| Compound | Space group | Method | Result |
|---|---|---|---|
| Ba3Ir4Ge16 | I4/mmm | r²SCAN | colour CIELAB (b*) 0.00 |
| cubic tetranickel nitride | - | r²SCAN | colour CIELAB (L*) 69; colour CIELAB (a*) 8; colour CIELAB (b*) 6; colour CIELAB (C*) 10 |
| TmPdIn | P-62m | r²SCAN | colour CIELAB (a*) 1 |
| Ta4CN3 | Pm-3m | r²SCAN | colour CIELAB (a*) -3 |
| Ir2Ge3 | R-3c | r²SCAN | colour CIELAB (C*) 0.00 |
| YPtP | P-6m2 | r²SCAN | colour CIELAB (b*) 5 |
| orthorhombic Ag3Sn | - | r²SCAN | colour CIELAB (b*) -3 |